r2SCAN+rVV10//rev-vdW-DF2 predicts that the reaction SiFI* → SiF* + I* on Si-terminated HfSi(210) (axes b < c < a) (remark: not checked against measurements) has a reaction energy for separately adsorbed reactants and products of 0.06 eV.